compound & case & functional & remark & result \\
\hline
amorphous In-Ga-Zn oxide (In:Ga:Zn = 5:1:3) & In atom (neighbours O at 2.03, 2.12, 2.20, 2.22 and 2.25 Å; nearest metal Zn at 3.14 Å; 2.03 Å from the defect) at an O vacancy with one H 2.4 Å away (charge 0; as H on metal; the missing O was bonded to 2 In, 1 Ga and 1 Zn; the metals nearest to the vacant site are In at 2.0 Å, In at 2.0 Å, In at 2.6 Å, In at 3.3 Å and Ga at 3.5 Å) & HSE06 on r²SCAN geometries & not checked against measurements; a learned potential made the glass; the structure isn't a minimum in HSE06; it may ionize in a larger cell; this method's Ga and In couplings were 30 to 70% too small in two measured radicals; the isotropic part lacks core polarization; this form is never the stable one in HSE06 & Fermi contact term for ¹¹⁵In 1007 MHz; A_min(¹¹⁵In) (hyperfine principal value of smallest magnitude) 970 MHz; middle eigenvalue of the In-115 hyperfine matrix (ordered by magnitude) 972 MHz; ¹¹⁵In hyperfine coupling tensor principal component (largest in magnitude) 1079 MHz \\
atomic P adsorbate on the Si-terminated TaSi2 (10-12) facet & 1.0 P atoms/nm², most stable site & rev-vdW-DF2 & - & wavenumber ν̃ of the lowest of three localised phosphorus vibrations in a static lattice 199 cm⁻¹; second lowest of the three P normal-mode frequencies in a rigid host 251 cm⁻¹; highest of three vibrational eigenfrequencies with only the P atom free to move 317 cm⁻¹ \\